compound, space group, system, functional, remark, result
Ag2BaGeS4 (001), I-42m, -, the study of adsorption in HSE06 (starting from r2SCAN+rVV10's structures), -, energy of hydrogen adsorption with the Heyd–Scuseria–Ernzerhof (HSE06) functional 1.08 eV
yttrium gallium oxide (Y3GaO6), Cmc2_1, (110) slab, the study of adsorption in HSE06 (starting from r2SCAN's structures), at this coverage, energy of hydrogen adsorption with the Heyd–Scuseria–Ernzerhof (HSE06) functional 1.09 eV
mercury beryllium telluride (HgBeTe2), I-42d, (102) slab, the study of adsorption in HSE06 (starting from r2SCAN's structures), -, energy of hydrogen adsorption with the Heyd–Scuseria–Ernzerhof (HSE06) functional 1.40 eV
barium scandium bismuth oxide (BaSc2Bi2O), P4/mmm, "(100) slab, slab: large", the study of adsorption in HSE06 (starting from r2SCAN's structures), at this coverage, energy of hydrogen adsorption with the Heyd–Scuseria–Ernzerhof (HSE06) functional -0.46 eV
hafnium tantalum carbide (HfTa3C4), Pm-3m, (100) slab, the study of adsorption in HSE06 (starting from r2SCAN's structures), on one of two sides that nearly tie, energy of hydrogen adsorption with the Heyd–Scuseria–Ernzerhof (HSE06) functional -0.04 eV
Sr-Pd-Bi compound SrPd3Bi2, C2/m, (100) slab, the study of adsorption in HSE06 (starting from r2SCAN's structures), -, energy of hydrogen adsorption with the Heyd–Scuseria–Ernzerhof (HSE06) functional -0.17 eV; energy of sulfur adsorption with the Heyd–Scuseria–Ernzerhof (HSE06) functional -0.93 eV; difference in adsorption energies (H minus S) at the HSE06 level 0.76 eV
Ge2Sb2Zr5 (100), Cmcm, -, the study of adsorption in HSE06 (starting from r2SCAN's structures), -, energy of hydrogen adsorption with the Heyd–Scuseria–Ernzerhof (HSE06) functional -1.12 eV; E_ads of OH (HSE06) -2.017 eV; HSE06 adsorption energy of H relative to that of OH 0.89 eV
CaGa2P2, P63/mmc, (10-10) surface, the study of adsorption in HSE06 (starting from r2SCAN+rVV10's structures), -, energy of hydrogen adsorption with the Heyd–Scuseria–Ernzerhof (HSE06) functional -0.46 eV